r2SCAN ΔSCF run on zinc-blende ZnSe (space group F-43m), vacancy of Se, charge 0, atom: Se with 4 Zn at 2.38 to 2.48 Å, 4.0 Å from the defect (remark: such values missed their lab check, which had only other elements) finished: Se 3d binding energy shift with respect to the pristine bulk = 0.18 eV, initial-state component of the selenium 3d XPS chemical shift, referenced to the defect-free host = 0.18 eV, core-hole screening component of the selenium 3d XPS chemical shift vs. the defect-free crystal = 0.00 eV